| Crystal | Space group | Case | Functional | Remark | Surface energy [J/m^2] |
|---|---|---|---|---|---|
| β-GaN(110) | - | 11.3 Å film | DFT (r2SCAN) | doubtful: it includes the strain energy of another functional's geometry | 1.98 |
| ZrTiO4 | C2/m | (110) surface, 3.7 Å film | r²SCAN+D3(BJ) | doubtful: it includes the strain energy of another functional's geometry | 0.88 |
| CdZnSe2 | P3m1 | (11-20) surface, 6.2 Å film | DFT (r2SCAN) | - | 0.34 |
| TaMo₃N₄(10-10) | P-3m1, #164 | 7.4 Å film | DFT (r2SCAN) | - | 2.29 |
| wurtzite CdSe | P63mc | (11-20) surface, 8.6 Å film | WC | doubtful: it includes the strain energy of another functional's geometry | 0.28 |
| HfNbCN(11-20) | R3m, #160 | 4.8 Å film | DFT (PBE) | - | 2.92 |
| Mo3InTe3 | P63/m | (0001) surface, 9.1 Å film | DFT (LDA) | doubtful: it includes the strain energy of another functional's geometry | 1.04 |
| ordered Sn₀.₅Si₀.₅O₂(010) | Cmmm, #65 | 6.5 Å film | r²SCAN+rVV10 | doubtful: it includes the strain energy of another functional's geometry | 1.51 |